Computed values

We ran DFT-r2SCAN on CaCTeO₅ (#61) and found that its B0 is 62 GPa.
We ran DFT-r2SCAN on Ag₂AuSn₄ (#12) and found that its plasma energy ħω_p is 6.24 eV, its √⟨v_F²⟩ is 10.0 ×10⁵ m/s, its ρ0 × λ is 13.2 ×10⁻¹⁶ Ω m², its lowest Drude plasma frequency is 5.82 eV, its largest intraband plasma frequency is 6.65 eV and its figure of merit ρλ along the optimal transport axis is 11.6 ×10⁻¹⁶ Ω m².
When Rh₃Pt₄Zn₂ (#12) is calculated with DFT-r2SCAN, the average Bader volume of Rh is 14.3 Å3, the average Bader volume of Pt is 16.6 Å3 and the average Bader volume of Zn is 10.0 Å3.
When CsPbMn₂Cl₈ (#147) is calculated with r2SCAN+U+rVV10 shifted to the HSE06 gap, the computed excess of the optical onset over the energy gap is 0.15 eV, the optical absorption edge at 10 μm⁻¹ (direct transitions only) is 0.93 eV, the coefficient of direct absorption for 589 nm light is 9.3 per μm and the photovoltaic efficiency limit of a 0.5 μm film from direct optical transitions is 19.6 %.
When TiBr₂Cl (#38) is calculated with r2SCAN+U+rVV10 shifted to the HSE06 gap, the static index of refraction (electronic only) is 2.04, the ε_inf is 4.15, the n at 589 nm is 2.14, the optical birefringence (λ → ∞) is 0.194, the Δn(589 nm) is 0.240 and the optical absorption edge at 1 μm⁻¹ (direct transitions only) is 2.51 eV.
When NaCeVO₅ (#15) is calculated with DFT-r2SCAN, the E_hull is 66 meV atom⁻¹, the E_coh is 5.88 eV per atom and the mass density is 3.96 g/cm^3.
We ran DFT-r2SCAN on FeRhSb4 (P-1) and found that its DOS at the Fermi level (SOC included) is 0.45 per eV per atom.
When CaBi₂O(BO₃)₂ (#62) is calculated with r2SCAN+rVV10, the O 2p electron count per atom (filled states) is 5.0 and the mean energy of the filled oxygen 2p states measured from the valence band edge is -2.67 eV.
When C12H30N4O4 (P-1) is calculated with r2SCAN+rVV10, the modulus of rigidity (G) is 6.8 GPa, the Young's modulus of elasticity is 18.0 GPa, the transverse contraction ratio is 0.33, the mass density is 1.29 g/cm^3, the bulk modulus is 14.2 GPa and the universal anisotropy index A^U is 6.3.
We ran r2SCAN+U+rVV10 on CoCrCl6 (C2) and found that its magnitude of the Cr quadrupole coupling constant is 1.92 MHz and its position of the highest-frequency peak in the chromium NQR spectrum is 0.964 MHz.
When C₃₀H₃₇NO₆ (#1) is calculated with r2SCAN+rVV10, the N 2p electron count per atom (filled states) is 3.5 and the mean energy of the filled nitrogen 2p states measured from the valence band edge is -3.65 eV.
When CaZrP₂ (#166) is calculated with DFT-r2SCAN, the modulus of rigidity (G) is 59.2 GPa, the Young's modulus of elasticity is 144 GPa, the transverse contraction ratio is 0.22, the mass density is 3.77 g/cm^3, the bulk modulus is 85.8 GPa and the universal anisotropy index A^U is 0.51.
We ran DFT-r2SCAN on Ac₂ReO₅ (#87) and found that its average Bader volume of Ac is 21.6 Å3, its average Bader volume of Re is 13.7 Å3 and its average Bader volume of O is 14.8 Å3.
When HfTiAuIn (#99) is calculated with DFT-r2SCAN, the Re(ε) at 633 nm is -0.28 and the optical dielectric constant (imaginary part, 633 nm) is 16.
When ordered Ba₀.₅Sr₀.₅In (#123) is calculated with DFT-r2SCAN, the magnitude of the Sr quadrupole coupling constant is 18.2 MHz, the position of the highest-frequency peak in the strontium NQR spectrum is 3.03 MHz, the principal component of the electric field gradient at the indium site is -1.62 ×10²¹ V/m², the quadrupole asymmetry parameter for indium is 0.00, the magnitude of the In quadrupole coupling constant is 30.2 MHz and the position of the highest-frequency peak in the indium NQR spectrum is 5.04 MHz.
When olivine-type LiInGeO₄ is calculated with DFT-r2SCAN, the principal component of the electric field gradient at the lithium site is 0.099 ×10²¹ V/m², the quadrupole asymmetry parameter for lithium is 0.99, the magnitude of the Li quadrupole coupling constant is 0.095 MHz, the position of the highest-frequency peak in the lithium NQR spectrum is 0.055 MHz, the principal component of the electric field gradient at the indium site is 5.97 ×10²¹ V/m² and the quadrupole asymmetry parameter for indium is 0.69.
We ran r2SCAN+U on LaMoO₄ (#125) and found that its ab-plane effective electron mass is 1.2 mₑ and its electron effective mass along the c axis is 1.2 mₑ.
We ran DFT-r2SCAN on PtAsO₄ (#109) (remark: metallic, and in good metals electrons carry most of the heat) and found that its Pugh ratio (K/G) is 2.96, its longitudinal sound velocity is 5.86 km/s, its transverse sound velocity is 2.83 km/s, its Debye sound velocity vD is 3.18 km/s, its ΘD is 428 K and its glass limit of κ_lat is 1.3 W/m-K.
When C₂₄H₄₈N₂O₂ (#2) is calculated with r2SCAN+rVV10, the electron effective mass in a direction tilted 20 degrees from the a axis is 1.7 mₑ, the conduction-band effective mass at 6° from [1−11] is 1.8 mₑ and the conduction-band effective mass at 7° from [1−1−1] is 3.9 mₑ.
We ran DFT-r2SCAN on Co3Ir (Imm2) and found that its Co 3d contribution to N(EF) in states per eV per Co atom is 0.79 and its Ir 5d contribution to N(EF) in states per eV per Ir atom is 0.84.
We ran r2SCAN+rVV10 on CaCu (#166) and found that its E_form is -0.1 eV per atom.
When Tl₃CaMn₂Cl₉ (#164) is calculated with r2SCAN+U+rVV10, the average Bader volume of Tl is 32.7 Å3, the average Bader volume of Ca is 12.2 Å3, the average Bader volume of Mn is 10.7 Å3 and the average Bader volume of Cl is 29.4 Å3.
When Sr₄SbNTe (#63) is calculated with r2SCAN+rVV10 shifted to the HSE06 gap, the computed excess of the optical onset over the energy gap is 0.80 eV, the optical absorption edge at 10 μm⁻¹ (direct transitions only) is 2.57 eV, the coefficient of direct absorption for 589 nm light is 3.8 per μm and the photovoltaic efficiency limit of a 0.5 μm film from direct optical transitions is 18.1 %.
We ran r2SCAN shifted to the HSE06 gap on Rb(NH₃)₂F (#15) and found that its static index of refraction (electronic only) is 1.49, its ε_inf is 2.22, its n at 589 nm is 1.50, its optical birefringence (λ → ∞) is 0.019, its Δn(589 nm) is 0.021 and its V-number is 70.
We ran DFT-r2SCAN on Zr₂TaZn₆ (#191) and found that its average Bader charge of Zr is 1.33 e, its average Bader charge of Ta is 0.86 e and its average Bader charge of Zn is -0.59 e.
When BaAg₂Zn₃ (#12) is calculated with DFT-r2SCAN, the Zn–Zn nearest-neighbor distance is 2.49 Å, the nearest-neighbour bond length d(Ag–Zn) is 2.62 Å and the nearest-neighbour bond length d(Ba–Zn) is 3.30 Å.
We ran r2SCAN+rVV10 on BiPd₂F₈ (#12) and found that its elastic modulus c11 is 74.7 GPa, its elastic modulus c12 is 45.9 GPa, its elastic modulus c13 is 31.5 GPa, its elastic modulus c22 is 149 GPa, its elastic modulus c23 is 40.9 GPa and its elastic modulus c33 is 73.6 GPa.
We ran DFT-r2SCAN on Li₅AmO₅ (#12) and found that its electron mass parallel to the b-axis is 2.0 mₑ and its effective electron mass at 10° to the ab-plane normal is 19 mₑ.
When K₃SnF₉ (#15) is calculated with DFT-r2SCAN, the K 3p electron count per atom (filled states) is 6.0, the mean energy of the filled potassium 3p states measured from the valence band edge is -8.82 eV, the Sn 5s electron count per atom (filled states) is 0.5, the mean energy of the filled tin 5s states measured from the valence band edge is -4.85 eV, the Sn 5p electron count per atom (filled states) is 0.7 and the mean energy of the filled tin 5p states measured from the valence band edge is -2.58 eV.
We ran DFT-r2SCAN on LiAcPt₂In (#119) and found that its Ac 6d contribution to N(EF) in states per eV per Ac atom is 0.45, its Ac 5f contribution to N(EF) in states per eV per Ac atom is 0.095, its Pt 5d contribution to N(EF) in states per eV per Pt atom is 0.17, its In 5s contribution to N(EF) in states per eV per In atom is 0.077 and its In 5p contribution to N(EF) in states per eV per In atom is 0.44.
We ran DFT-r2SCAN on Ti₃AlN (#12) and found that its mean atomic volume is 14 A^3/atom.
We ran r2SCAN+U on Li₂VF₄ (#74) and found that its computed Eg (direct) is 3.53 eV.